{"formula": "cubic SrTiO3", "sg": "Pm-3m", "case": "neutral Ti vacancy, 35-atom cell, from the pure elements", "xc": "GGA-PBEsol", "formation energy E_f [eV]": 15.45}
{"formula": "Ga2NP", "sg": "P3m1", "case": "(11-20) surface, 5.3 Å film", "xc": "GGA-PBEsol", "remark": "doubtful: it includes the strain energy of another functional's geometry", "E_surf [J/m^2]": 0.81}
{"formula": "MoWSi4", "case": "(100)-cut slab, thickness ≈ 8 Å, indexed as {001} in the underlying tetragonal cell, As substituted for the outermost Si", "xc": "SCAN", "calculated VBM–CBM gap [eV]": 0.00}
{"formula": "LaFe2AsN", "sg": "Cmcm", "case": "(100) surface, 7.7 Å film", "xc": "GGA-PBEsol", "remark": "doubtful", "calculated VBM–CBM gap [eV]": 0.00}
{"formula": "BiSbSe2Te", "sg": "R3m", "case": "atomically thin sheet, layer count 3", "xc": "PBE+D3(BJ)", "nearest-neighbor distance averaged over all atoms [angstrom]": 2.940, "distance between the outermost atomic planes [angstrom]": 26.36, "average interlayer distance d [angstrom]": 9.654}
{"formula": "TiSi(100) surface", "sg": "Cmmm", "case": "9.1 Å slab", "xc": "GGA-PBEsol", "work function φ [eV]": 3.93}
{"formula": "CdGeP2(11-20) surface", "sg": "R3m", "case": "8.0 Å slab", "xc": "GGA-PBEsol", "ionization energy [eV]": 5.12}
{"formula": "α-MgCl2", "sg": "R-3m", "case": "atomically thin sheet, layer number N = 1", "xc": "r2SCAN+D3(BJ)", "E_vac − E_CBM [eV]": 1.53}
{"formula": "Al3CuAg(11-20) surface", "sg": "P3m1", "case": "6.4 Å slab", "xc": "GGA-PBE", "remark": "doubtful", "density of states within about 0.2 eV of the Fermi energy [states/eV per atom]": 0.293}
{"formula": "SrSnO3", "sg": "Imma", "case": "Bi substituting for Sn, 1 in 6", "xc": "GGA-PBEsol", "lattice constant a [angstrom]": 5.778, "cell length b [angstrom]": 8.145, "c-axis length [angstrom]": 5.824, "mean dopant-site bond length (CN = 6) [angstrom]": 2.171, "per-atom volume change ΔV/V0 [%]": 3.077}
{"formula": "HfReS2Se2", "sg": "P-6m2", "case": "neutral S-on-Se antisite, 24-atom cell, from the pure elements", "xc": "PET-OMat-S (machine-learned potential)", "remark": "doubtful: it includes the strain energy of another functional's geometry", "formation energy E_f [eV]": -0.55}
{"formula": "InGaZnO4", "sg": "R3m", "case": "neutral In vacancy, 28-atom cell", "xc": "GGA-PBE", "total magnetization of the cell [μ_B]": 3.001, "highest spin moment of any atom [μ_B]": 0.422}
{"formula": "YLuO3(11-20) surface", "sg": "P3m1", "case": "3.6 Å slab", "xc": "GGA-PBE", "calculated VBM–CBM gap [eV]": 2.74}
{"formula": "InSc2N3", "sg": "P-3m1", "xc": "MACE-MPA-0 (machine-learned potential)", "V/N [Å³ per atom]": 12.0}
{"formula": "BiLi3(0001) surface", "sg": "P63/mmc", "case": "8.5 Å slab", "xc": "r2SCAN+D3(BJ)", "remark": "doubtful: it includes the strain energy of another functional's geometry", "E_surf [J/m^2]": 0.48}
{"formula": "B2 CoAl", "sg": "Pm-3m", "case": "(110) surface, 12.0 Å film", "xc": "DFT-LDA", "work function φ [eV]": 5.10}
{"formula": "NbNi2In", "sg": "P4/mmm", "case": "(110) surface, 4.4 Å film", "xc": "GGA-PBEsol", "nearest-neighbor distance averaged over all atoms [angstrom]": 2.465, "film thickness (nucleus to nucleus) [angstrom]": 2.584, "shortest interatomic distance [angstrom]": 2.366}
{"formula": "zinc-blende InN(110) surface", "case": "10.6 Å slab", "experiment": "InN (P63mc): electron affinity 5.7 eV", "xc": "revPBE+D3(BJ)", "E_vac − E_CBM [eV]": 4.58}
{"formula": "In2Al2P3As", "sg": "Pm", "case": "neutral P-on-As antisite, 32-atom cell, from the pure elements", "xc": "r2SCAN+D3(BJ)", "remark": "doubtful: it includes the strain energy of another functional's geometry", "formation energy E_f [eV]": -0.19}
{"formula": "Ti5SiN8", "sg": "I-4", "case": "Ga substituting for Ti (site 1 of 2), 1 in 10", "xc": "HSE", "calculated widest DOS gap near the Fermi level EF [eV]": 2.108, "calculated E_LUMO − E_HOMO [eV]": 0.000, "total magnetization of the cell [μ_B]": 0.995, "highest spin moment of any atom [μ_B]": 0.070}
{"formula": "niccolite (NiAs)", "case": "(11-20) facet, 11.0 Å slab", "xc": "GGA-PBE", "work function φ [eV]": 4.89}
{"formula": "SnZnBr6", "sg": "R3", "xc": "PBE+D3", "remark": "without LO-TO splitting", "ω_max(Γ) [cm^-1]": 215}
{"formula": "Bi2MnTe4", "case": "Ge_Mn center in a sheet, site fraction 1/4", "xc": "GGA-PBE", "remark": "doubtful", "substitution energy E_sub [eV]": -0.13}
{"formula": "InBi", "sg": "F-43m", "xc": "RPBE", "calculated VBM–CBM gap [eV]": 0.00}
{"formula": "AlGa2As2Sb", "sg": "P3m1", "case": "Al_i^{0} center, 24-atom supercell, referenced to the pure elements", "xc": "PBEsol+D3(BJ)", "remark": "doubtful: it includes the strain energy of another functional's geometry", "formation energy E_f [eV]": 1.53}
{"formula": "Sn4Se5S3", "sg": "Cm", "case": "atomically thin sheet, layer number N = 1", "xc": "PBE+D3(BJ)", "remark": "doubtful", "effective mass of electrons [m0]": 0.34}
{"formula": "α-quartz GeO2", "case": "F_i^{0} center, 27-atom supercell", "xc": "HSE06@PBE", "calculated E_LUMO − E_HOMO [eV]": 2.560, "total magnetization of the cell [μ_B]": 1, "highest spin moment of any atom [μ_B]": 0.368}
{"formula": "Zintl phase TlNa(001) surface", "case": "3.7 Å slab", "xc": "GGA-PBE", "remark": "doubtful", "density of states within about 0.2 eV of the Fermi energy [states/eV per atom]": 0.528}
{"formula": "CuPt-ordered Ga2PAs", "sg": "R3m", "case": "(11-20) surface, 8.0 Å film", "xc": "PET-OMat-S (machine-learned potential)", "E_surf [J/m^2]": 0.61}
{"formula": "ReMoS4", "sg": "Cm", "case": "atomically thin sheet, layer number N = 1", "xc": "DFT-LDA", "cleavage energy Ecl [J/m^2]": 0.36}
{"formula": "MoW3S7Se", "sg": "P3m1", "case": "V_S^{0} center (site 4 of 7), 48-atom supercell, referenced to the pure elements", "xc": "PBE+D3(BJ)", "formation energy E_f [eV]": 3.55}
{"formula": "HfVN2", "sg": "P3m1", "case": "under +2.4% of biaxial strain in the (0001) plane", "xc": "WC", "density of states within about 0.4 eV of the Fermi energy [states/eV per atom]": 0.554}